First-principles data

With vdW-DF2, we obtain for tetragonal LuO4Sb (I4_1/a, #88) (remark: doubtful: the cell is unstable against strain in DFT) a shear modulus (Hill average) of 43.78 GPa, a Young's modulus (Hill average) of 118.0 GPa, an elastic constant C11 of 248.9 GPa, an elastic constant C12 of 107.4 GPa, an elastic constant C13 of 69.39 GPa and an elastic constant C33 of 192.9 GPa.